DFT results

Na3InCl6 in P-31c was studied in vdW-DF-cx, where its calculated largest eigenvalue gap in the neighborhood of the Fermi level equals 3.710 eV and its calculated electronic gap between occupied and empty levels equals 3.710 eV.
Within DFT (r2SCAN), La2Ni4Sb2CN in C2/m is found to have a formation energy per atom of -0.6 eV per atom.